According to rev-vdW-DF2//r2SCAN+rVV10, H2S on the 2×1 Ge(100) surface, each dimer half SH- and half H-terminated, with the SH ends all on one side of the row (0.78 intact molecules per nm²) (remark: not checked against measurements) has an adsorption energy (negative if bound) of -0.25 eV.